DFT results

r²SCAN predicts that Sr3Ag3In in C2/m has a worst-axis resistivity scaling figure of merit ρ0 × λ of 48.4 ×10⁻¹⁶ Ω m².
r²SCAN predicts that NiPdSb in P4/nmm has a volume-normalized absorption cross section of a small nanosphere in water (400–700 nm) of 21 μm²/μm³ and a volume-normalized absorption cross section of a small nanosphere in water (700–1350 nm) of 5.5 μm²/μm³.
r2SCAN+rVV10 gives C12H12Br2CdN2 in C2/c a c-axis electron effective mass of 1.7 m0.
r²SCAN predicts that Ca3Cu2Ge2 in Pbcm has a Vzz at the Cu nucleus of 9.68 ×10²¹ V/m², a η of the EFG at Cu of 0.04, an abs(CQ) for Cu of 51.5 MHz and a position of the highest-frequency peak in the copper NQR spectrum of 25.7 MHz.
r2SCAN+rVV10 gives C14H14N8NiO2 in P2_1/c a K0 of 16 GPa.
r²SCAN predicts that Sc6AsSe3S2 in C2/m has an elastic stiffness constant C46 of 24.5 GPa.
r2SCAN+rVV10 shifted to the HSE06 gap predicts that Cs2NpPuSe4 in P2/m has a refractive index n (λ → ∞) of 2.39, an electronic dielectric constant of 5.72, a real part of the complex refractive index at 589 nm of 2.42, a Δn(λ → ∞) of 0.302, a birefringence value (Δn) at λ = 589 nm of 0.471 and a direct absorption onset at α = 1 μm⁻¹ of 1.65 eV.
r2SCAN shifted to the HSE06 gap gives La3YbCu2O8 in P4mm a computed E_onset − Eg of 0.84 eV, a direct absorption onset at α = 10 μm⁻¹ of 3.22 eV, a direct contribution to the absorption coefficient at 589 nm of 0.00 per μm and an ideal PCE at 0.5 μm absorber thickness (direct transitions only) of 4.7 %.
r²SCAN gives Ba2Pd3PtSn4 in P-4m2 an electron occupation of the 5p subshell per barium atom of 6.0, a centre of gravity of the occupied Ba 5p states with respect to the Fermi energy of -13.45 eV, an electron occupation of the 4d subshell per palladium atom of 9.4, a centre of gravity of the occupied Pd 4d states with respect to the Fermi energy of -3.10 eV, an electron occupation of the 5d subshell per platinum atom of 9.2 and a centre of gravity of the occupied Pt 5d states with respect to the Fermi energy of -3.19 eV.
r²SCAN predicts that BaAu4As3 in P4/mmm has a ΔHf of -0.28 eV atom⁻¹.
r²SCAN gives W3Mo in Immm an optical reflectivity R at 450 nm of 52 %, an optical reflectivity R at 550 nm of 57 %, an optical reflectivity R at 633 nm of 55 % and an optical reflectivity R at 650 nm of 55 %.
r2SCAN+rVV10 shifted to the HSE06 gap predicts that (N2H6)2(N2H5)2(P6O18) in P-1 has a direct absorption onset at α = 1 μm⁻¹ of 8.02 eV, a computed E_onset − Eg of 1.03 eV, a direct absorption onset at α = 10 μm⁻¹ of 8.97 eV, a direct contribution to the absorption coefficient at 589 nm of 0.00 per μm and an ideal PCE at 0.5 μm absorber thickness (direct transitions only) of 0.0 %.
r²SCAN gives AuSnP2 in C2/m a shear modulus of 40.4 GPa, an elastic modulus of 102 GPa, a lateral contraction ratio ν of 0.26, a density ρ of 7.50 g/cm3, a B of 64.1 GPa and a universal anisotropy of 2.2.
r2SCAN+rVV10 predicts that Ba5InI4 in I4/m has an abs(CQ) for I of 46.8 MHz and a position of the highest-frequency peak in the iodine NQR spectrum of 12.7 MHz.
r²SCAN predicts that PdCu2Au3In3 in P-62m has a distance between the nearest copper and indium atoms of 2.71 angstrom, a distance between the nearest palladium and indium atoms of 2.71 angstrom and a distance between the nearest copper and gold atoms of 2.81 angstrom.
r²SCAN gives ThNi2Ge2 in I4/mmm an abs(CQ) for Ni of 2.35 MHz, a position of the highest-frequency peak in the nickel NQR spectrum of 1.18 MHz, a Vzz at the Ge nucleus of 8.30 ×10²¹ V/m², a η of the EFG at Ge of 0.00, an abs(CQ) for Ge of 39.3 MHz and a position of the highest-frequency peak in the germanium NQR spectrum of 6.56 MHz.